DFT results

KNaSnS3 [Cmcm] by r²SCAN+rVV10 → volume per atom 26.8 Å³/atom
Sr4NiTaO8 [Cmmm] by r²SCAN+U → volume per atom 13.8 Å³/atom
Cu3V(PO4)4 [Pm] by DFT (r2SCAN) → volume per atom 11.1 Å³/atom
graftonite-type Mn3(PO4)2 [P21/c] by r²SCAN+U → volume per atom 12.0 Å³/atom
Rb2KCuF6 [I4/m] by DFT (r2SCAN) → volume per atom 16.8 Å³/atom
Ba8MgGa2 [Imm2] by DFT (r2SCAN) → volume per atom 45.7 Å³/atom
Na4Pt3 [P6/mmm] by DFT (r2SCAN) → volume per atom 19.1 Å³/atom
Sr4YZn5 [P4/mmm] by DFT (r2SCAN) → volume per atom 27.7 Å³/atom
WNi6Rh2 [C2/m] by DFT (r2SCAN) → volume per atom 11.9 Å³/atom
La3Al9Ge2 [Immm] by DFT (r2SCAN) → volume per atom 21.1 Å³/atom
ScIr3Ge7 [R-3c] by DFT (r2SCAN) → volume per atom 16.5 Å³/atom
WFe2Ir [P4/mmm] by DFT (r2SCAN) → volume per atom 13.2 Å³/atom
La12Ni6O25 [C222] by r²SCAN+U → volume per atom 13.3 Å³/atom
V2Co2Ir2ZnAl [P-4m2] by DFT (r2SCAN) → volume per atom 12.9 Å³/atom
BaAu10Sb [Pmmm] by DFT (r2SCAN) → volume per atom 21.4 Å³/atom
Mg3Pd2Ag2 [C2/m] by DFT (r2SCAN) → volume per atom 16.6 Å³/atom